Calculated properties

Crystal & Space group & System & Method & Density of states within about 0.2 eV of the Fermi level [states/eV per atom] \\
\hline
Ag$_{8}$As (1 0 0) surface & I4/mmm, No. 139 & 8.7 Å film & DFT-LDA & 0.359 \\
LaIrSbO & P4/nmm & (100) surface, 12.6 Å film & DFT-LDA & 0.295 \\